| Crystal | Symmetry | System | Functional | Result |
|---|---|---|---|---|
| Sc₅SiSe₄S | C2/m, monoclinic | ε_biax = -1% in the (001) plane | PET-OMAD-S (machine-learned potential) | V/N 20.6 Å³ per atom |
| Ir8Ga | I4/mmm | - | DFT (PBEsol) | heat of formation 0.01 eV per atom |